Calculated properties

AgPd2Zr (space group P4/mmm); v2-sregTM; electronic DOS in a window of about ±0.2 eV centered on the Fermi energy 0.389 states/eV per atom; ⟨vF⟩ 5.201 10⁵ m/s
WSTe (space group Cm), neutral S-site vacancy (site 3 of 4), 24-site supercell; HSE06; theoretical max. energy gap near EF 0.607 eV; theoretical E_gap (HOMO-LUMO) 0.607 eV
Al2TaNbO8 (space group C2), neutral O vacancy (site 2 of 4), 24-atom cell, from the pure elements; r2SCAN; formation energy E_f 5.76 eV
In3AsSSe2 (space group Pmn21), Ge substituting for As, 1 in 4; PBEsol; ΔE_sub 1.00 eV
TiRb2F5 (space group Immm), (010) surface, 6.3 Å thick film; r2SCAN+D3(BJ)-ATM; ionisation energy 2.30 eV
Al2In4P3As3 (space group P3m1), neutral antisite P on the Al sublattice (site 1 of 2), 48-site supercell; HSE06; theoretical E_gap (HOMO-LUMO) 0.000 eV; maximum site-projected spin moment 0.000 μ_B
Pt2CoFe (space group Cm), (010) surface, 8.0 Å thick film; HSE06; theoretical E_gap 0.00 eV
Zr2Hf2N3 (space group C2/m), (001) surface, 10.8 Å thick film; rev-vdW-DF2 (remark: doubtful: it includes the strain energy of another functional's geometry); surface energy 2.26 J m⁻²